Calculations on Ni3P (trinickel phosphide) (P6_322) with DFT-r2SCAN yield a density of states within about 0.2 eV of the Fermi energy of 0.390 states/eV per atom.
With DFT-PBEsol, we obtain for rock-salt SrSe (Fm-3m) (-1.2% biaxial strain in the (001) plane) a minimum optical phonon frequency ω_min at the Γ point (imaginary modes negative) of 131.7 cm^-1, a mean κ_lat (T = 300 K) of 17.02 W/(m K), a lattice contribution to the thermal conductivity normal to the c axis at 300 K of 18.31 W/(m K), a lattice contribution to the c-axis thermal conductivity at 300 K of 14.46 W/(m K) and an orientation-averaged phonon thermal conductivity at 300 K for isotopically pure material of 18.16 W/(m K).
Calculations on C (carbon) (Fd-3m) ((001) in-plane biaxial strain of +1.6%, no out-of-plane cell relaxation) with PET-OMat-S (machine-learned potential) yield a strain energy of 9.798 meV/atom and a mean in-plane stress σ_∥ (positive = tensile) of 16.88 GPa.
Calculations on SnSi3 (R3m) with DFT (LDA) yield an atomic volume of 23 Å3/atom.